{"formula": "PtCuAl₂", "sg": "Imm2", "xc": "MACE-MPA-0 (machine-learned potential)", "bulk modulus B_0 [GPa]": 141}
{"formula": "Fe₅Ni₂", "sg": "C2/m", "xc": "MACE-MPA-0 (machine-learned potential)", "enthalpy of formation [eV per atom]": 0.03}
{"formula": "Ir₂AgCu₃Al₂", "sg": "R3m", "case": "under biaxial strain of +2% in the (0001) plane", "xc": "GGA-PBEsol", "density of electronic states g(E) within roughly 0.2 eV on either side of the Fermi level [states/eV per atom]": 0.441, "strain energy [meV per atom]": 12.06, "average in-plane stress (tensile positive) [GPa]": 7.300}
{"formula": "BeCu₃O₄", "sg": "P4̄3m", "xc": "N12", "calculated energy band gap [eV]": 0.00}
{"formula": "Cu2HgSnTe4", "sg": "I-42m", "case": "+3% biaxial strain in the (100) plane", "xc": "PET-MAD-S 1.6+D3(BJ) (machine-learned potential)", "strain energy [meV per atom]": 6.921, "average in-plane stress (tensile positive) [GPa]": 1.272}
{"formula": "Ti2PdRh5", "sg": "I4/mmm", "xc": "PET-OMAD-S (machine-learned potential)", "Hill-averaged shear modulus G_H [GPa]": 127.5, "aggregate Young's modulus Y (VRH) [GPa]": 323.7, "second-order elastic constant C11 [GPa]": 428.6, "second-order elastic constant C12 [GPa]": 95.34, "second-order elastic constant C13 [GPa]": 178.3, "second-order elastic constant C33 [GPa]": 343.6}
{"formula": "Ti₂ScN", "sg": "R3m", "xc": "r²SCAN", "enthalpy of formation [eV per atom]": -0.99}
{"formula": "Rh₃Te₄", "sg": "R3̄m", "xc": "OFR2", "remark": "doubtful: it includes the strain energy of another functional's geometry", "enthalpy of formation [eV per atom]": -0.26}
{"formula": "W₂AlC", "sg": "P6₃/mmc", "xc": "r²SCAN", "second-order elastic constant C33 [GPa]": 373.1, "second-order elastic constant C44 [GPa]": 141.6, "Poisson's ratio ν_H in the Hill approximation": 0.295, "polycrystalline longitudinal sound velocity [km s⁻¹]": 5.359, "polycrystalline transverse sound velocity [km s⁻¹]": 2.891, "θ_D from elastic constants [K]": 406.7}
{"formula": "In3AlP2Sb2", "sg": "Cm", "xc": "PET-MAD-S 1.6 (machine-learned potential)", "enthalpy of formation [eV per atom]": -0.31}
{"formula": "AgAlTe₂", "sg": "I4̄2d", "xc": "r²SCAN", "direction-averaged hole mass m_h (harmonic mean) [m₀]": 0.323}
{"formula": "TaPtSSe₃", "sg": "P3m1", "xc": "r²SCAN", "density of electronic states g(E) within roughly 0.2 eV on either side of the Fermi level [states/eV per atom]": 0.362}